{"compound": "Cu (copper)", "space_group": "No. 225", "system": "(111) cleavage with Ru replacing Cu atoms at the fracture plane, 18.09 Ru atoms/nm² (1 per primitive in-plane cell), charge-neutral supercell, cleaved between atomic layers 2.06 Å apart", "method": "r²SCAN", "rigid separation energy (rigidly separated, far apart) [J/m²]": 3.663}
{"compound": "hydroxylated anatase TiO2(001) slab with 4.7 terminally bound OH per nm² of surface", "system": "C atom (in C3H6O; bonded to O and 2 C, and to O of the surface) of reacted acetone (turned into C3H7O2 (with OH from the slab, on Ti)), adsorbate coverage of 0.78 per nm²", "method": "HSE06 ΔSCF on r2SCAN+rVV10 geometries", "remark": "not checked against measurements; the real surface's full reconstruction is left out; other products may be lower", "core-level C 1s binding-energy shift (relative to C bonded to O and 2 C in gaseous acetone) [eV]": -0.23}
{"compound": "clean CoSi2(111) surface with Si–Co–Si trilayer termination", "system": "C atom (bonded to 3 H and In; one of 3 alike) of intact adsorbed InMe3, adsorbate coverage of 0.91 per nm²", "method": "r2SCAN+rVV10", "remark": "at best metastable, as a reacted form is lower", "bond length C-H [Å]": 1.09, "bond length C-In [Å]": 2.21, "height above the adsorbate-free surface's top heavy atom [Å]": 3.0}
{"compound": "hydrogen interstitial defect in a-In-W-O, In/W = 5/1", "system": "model 3 (165 atoms/cell)", "method": "r2SCAN + transition-state theory", "remark": "a learned potential made the glass; the activation energy is too high, to judge by measurements on In-Ga-Zn oxides", "log10 of the defect's diffusivity in cm²/s (charge +1, at 100 °C)": -17.0, "log10 of the defect's diffusivity in cm²/s (charge +1, at 200 °C)": -13.8, "log10 of the defect's diffusivity in cm²/s (charge +1, at 300 °C)": -11.7, "log10 of the defect's diffusivity in cm²/s (charge +1, at 400 °C)": -10.2}
{"compound": "β-trisilicon tetranitride", "system": "Rh substituting for Si (Rh(Si)), charge 0, spin 1/2, about Cs symmetry, nucleus: Si with 4 N at 1.71 to 1.72 Å, 3.11 Å from the atom with the most spin", "method": "r2SCAN on HSE06 geometries", "net spin on the atom (in its Voronoi cell) [electrons]": 0.006}
{"compound": "the reaction CH3NCH2CH(CH3)O* → CH3CHCH2NCH3* + O* on Al/Cu-terminated θ-CuAl2(101)", "method": "harmonic transition-state theory on r2SCAN+rVV10//rev-vdW-DF2", "remark": "the same calculation in rev-vdW-DF2 missed its lab check on barriers; the surface itself rearranges", "log10 of the backward rate constant in s⁻¹ (300 °C, per site at unit coverages)": -1.0}
{"compound": "aqueous oxidation of the Si-Si bond of Si(OH)-Si at a corner of a ten-atom cage cut from silicon and capped with H, as on a (111) face (a cluster model of silicon) by H2SO5", "system": "3 additional explicit water molecules, 1 M preassociated etchant, stepwise oxidation", "method": "LC-ωPBE-D3(BJ)/SMD//B3LYP-D4", "remark": "this method missed its lab check", "Gibbs energy barrier at 25 °C (largest rise from the reactants or any minimum reached first) [kJ/mol]": 107.7, "log10 of the Eyring rate per bond in s⁻¹ (25 °C, 1 mol/L of preassociated etchant)": -6.1}
{"compound": "Mn impurity at the coincidence-matched Ru(0001)/bilayer-graphene heterointerface", "system": "solute density one per 0.82 nm², 13:16 coincidence cell, 13.9° rotation, graphene strained by -1% and -1%", "method": "RPBE+D4", "remark": "the same calculation in r2SCAN missed its lab check; an idealized interface, with no sites tried inside the graphene; its dispersion energy is unsure; its electronic state is unsure", "Rice-Wang change in the work of separation per solute atom (negative if embrittling) (solute on the Ru fracture surface) [eV]": 0.07}